Simulation summary

| Crystal | Space group | System | Theory | Result |
|---|---|---|---|---|
| La4Ni3PtO10 | P-1 | -3% biaxial strain in the (001) plane | r2SCAN | largest on-site spin moment 1.626 Bohr magnetons; total energy per atom referenced to zero strain 19.81 meV per atom; mean in-plane stress σ∥ (positive = tensile) -8.032 GPa |
| YTiF6 | Fm-3m | +1% biaxial strain in the (110) plane | r2SCAN | largest on-site spin moment 0.903 Bohr magnetons |